Simulation summary

Within GFN1-xTB (tight binding), Ga₄InP₃As₂ (R3m) (biaxial ε_∥ = -2%, (10-10) plane) is found to have a volume of 23 Å³/atom.